Computed values

Compound  Symmetry  System  Method  Atomic volume [Å3/atom]
C8H18N2Te4  C2/m  -0.75% biaxial strain in the (100) plane  rVV10  13
Au4W  I4/m  -  r²SCAN+rVV10  17